Computed values

spinel Y2CdSe4 by GLLB-SC -> hole mass (harmonic mean over directions) 0.453 m_e
spinel zinc indate by PBE (remark: doubtful) -> hole mass (harmonic mean over directions) 1.671 m_e
ScGaGeSiO7 (space group P1) by LDA -> hole mass (harmonic mean over directions) 2.880 m_e
Sc2InGaS6 (space group Cm), +1% biaxial strain in the (001) plane by LDA -> hole mass (harmonic mean over directions) 0.684 m_e
alumina (space group Pnnm), at p = 8 GPa by r2SCAN (remark: doubtful) -> hole mass (harmonic mean over directions) 2.351 m_e
BaSrHf2O6 (space group P4/mmm) by r2SCAN (remark: doubtful) -> hole mass (harmonic mean over directions) 1.297 m_e
Be2RbBO3F2 (space group R32), in the KBe2BO3F2 lattice by PBEsol (remark: doubtful) -> hole mass (harmonic mean over directions) 2.496 m_e
YLaH6O6 (space group P-6), ε_biax = -1.2% in the (0001) plane by r2SCAN -> hole mass (harmonic mean over directions) 1.065 m_e, energy relative to the unstrained cell 1.206 meV/atom, mean in-plane stress, positive in tension -1.408 GPa
alpha-NaAlO2 (space group R-3m) by PBEsol (remark: doubtful) -> hole mass (harmonic mean over directions) 2.176 m_e
Ga2In2SSe3 (space group P3m1) by PBEsol+D3 -> hole mass (harmonic mean over directions) 0.140 m_e
AlInSc2O6 (space group R3) by PBE (remark: doubtful) -> hole mass (harmonic mean over directions) 1.924 m_e
Li2TaNbO6 (space group R3), +2.25% biaxial strain in the (11-20) plane by PBEsol -> hole mass (harmonic mean over directions) 1.769 m_e, energy relative to the unstrained cell 7.912 meV/atom, mean in-plane stress, positive in tension 5.524 GPa
TiSrO2Se (space group Pmm2) by LDA -> hole mass (harmonic mean over directions) 0.308 m_e
In2Ga2AlN5 (space group C2221) by PBE+D3 -> hole mass (harmonic mean over directions) 0.284 m_e
ordered Sn0.2Si0.8C (space group Cm) by GFN1-xTB (tight binding) (remark: doubtful) -> hole mass (harmonic mean over directions) 0.921 m_e
CaBa2As2 (space group Cmc21), ε_biax = +3.6% in the (001) plane by PBE+D3 -> hole mass (harmonic mean over directions) 0.654 m_e
In3GaSe3S (space group P3m1), +0.75% biaxial strain in the (0001) plane by PBE+D3(BJ) -> hole mass (harmonic mean over directions) 0.131 m_e, energy relative to the unstrained cell 0.782 meV/atom, mean in-plane stress, positive in tension 0.627 GPa
Mg2SeSO8 (space group Amm2) by PBE+U -> hole mass (harmonic mean over directions) 2.165 m_e
ordered Ge0.5Si0.5O2 (space group P2), uniaxially strained by -0.5% along [001] by PBEsol (remark: doubtful) -> hole mass (harmonic mean over directions) 4.435 m_e
PbZrSr2O6 (space group P4mm) by PBEsol (remark: doubtful) -> hole mass (harmonic mean over directions) 1.775 m_e
ordered W0.5Mo0.5S2 (space group P-6m2), ε_biax = +1.2% in the (0001) plane by PBE+D3(BJ) -> hole mass (harmonic mean over directions) 0.631 m_e, energy relative to the unstrained cell 4.222 meV/atom, mean in-plane stress, positive in tension 3.371 GPa
SnGe3Se3Te (space group Pm), [100]–[010] shear strain: +3.6% by PBE (remark: doubtful: the gap is so narrow that the bands may be inverted) -> hole mass (harmonic mean over directions) 0.267 m_e
In2ZnSiO6 (space group I4/m) by LDA (remark: doubtful) -> hole mass (harmonic mean over directions) 1.369 m_e
CuAgCl2 (space group P4/mmm) by AM05 (remark: doubtful) -> hole mass (harmonic mean over directions) 1.037 m_e
SnCdO2 (space group Imma) by PBE+D3(BJ) -> hole mass (harmonic mean over directions) 0.430 m_e
ordered Sn0.125Si0.875C (space group R3m) by GFN1-xTB (tight binding) -> hole mass (harmonic mean over directions) 1.678 m_e
hexagonal tungsten trioxide (space group P6/mmm), uniaxially strained by +3% along [1-100] by PBEsol (remark: doubtful) -> hole mass (harmonic mean over directions) 1.873 m_e, energy relative to the unstrained cell 14.57 meV/atom
Mg2Cd4S3Se3 (space group P3m1), at 2 GPa by GLLB-SC -> hole mass (harmonic mean over directions) 0.497 m_e
W3S5Te, two-dimensional crystal by r²SCAN+rVV10 -> hole mass (harmonic mean over directions) 0.456 m_e
ordered Hf0.25Zr0.75O2 (space group Cmmm), in the HfSn3O8 lattice by PBE -> hole mass (harmonic mean over directions) 1.973 m_e
AsInS2Te (space group Imm2) by PBE (remark: doubtful: the gap is so narrow that the bands may be inverted) -> hole mass (harmonic mean over directions) 0.430 m_e
TiZrBa2O6 (space group P4mm) by PBEsol+U (remark: doubtful) -> hole mass (harmonic mean over directions) 1.196 m_e